First-principles data

RhO(hfac)* dissociation to RhO* + hfac* on the (211) face of rhodium, hfac: hexafluoroacetylacetonate by rev-vdW-DF2 (remark: the barrier may be too low, as DFT didn't follow the whole path; the saddle is mainly another motion than the bond's breaking) -> Rh-O distance in the transition state (breaking bond) 3.68 Å, magnitude of the transition state's imaginary frequency (rigid slab) 30 cm-1, net Bader charge on the adsorbate in the transition state -1.27 e, zero-point correction to the forward barrier -0.01 eV